Simulation summary

[HSE06] In5AlP4As2 (space group P-4m2), Ga substituting for In (next to 4 As), 1 in 20: calculated largest energy gap near the Fermi level = 1.267 eV, calculated HOMO-LUMO energy gap ΔE_HL = 1.267 eV
[r²SCAN] ScRh3 (space group Pm-3m, #221): density of states within about 0.2 eV of the Fermi energy = 0.807 states/eV per atom, average Fermi velocity = 4.382 10⁵ m/s
[GGA-PBEsol] Fe2Pt2PdNi(010) surface (space group Cm, #8), t_film = 7.6 Å: mean nearest-neighbour distance = 2.545 angstrom, extent of the slab's atomic coordinates along the surface normal = 5.761 angstrom, min. internuclear distance = 2.496 angstrom
[HSE06] CdZn4Se4Te (space group Imm2, #44): calculated electronic band gap = 1.56 eV